Pb2Ti3O8 (space group C2/m), interstitial Co by the study of a defect in HSE06 (in r2SCAN+rVV10's lattice) → depth of the deepest CTL from the closest band edge (HSE06 hybrid functional) 0.75 eV
Ba₅Nb₂O₉(O₂) (space group #15) by HSE06 → computed minimum direct energy gap 4.24 eV, computed band gap including spin-orbit coupling 4.23 eV, crystal density 5.97 g/cm3, E_hull (compound itself excluded from the hull) 10 meV/atom
Hf₃C₂As (space group #194) by r2SCAN → ΔEf -1.13 eV atom⁻¹
ScIr₃B₂ (space group #191), (213̄1) slab by r2SCAN → surface energy per unit area 2.04 J/m2
AgGa2AsSe2 (space group I-4m2) by r2SCAN+rVV10 → ΔEf -0.47 eV atom⁻¹
PdSc₈In₇F₄₈ (space group #2) by r2SCAN → V/N 15.0 A^3/atom
ScNiCu (space group #74), (211) slab, non-spin-polarized by r2SCAN → work function φ 3.79 eV
Zr₂Be₂In (space group #164), (101̄1) slab by r2SCAN (remark: perhaps lowered by a distortion) → surface energy per unit area 0.20 J/m2